FrMnSb (francium manganese antimonide) (space group No. 129), Ge-on-Sb substitution (Ge_Sb), site fraction 1/8 / r²SCAN+rVV10 / substitutional energy: 1.5 eV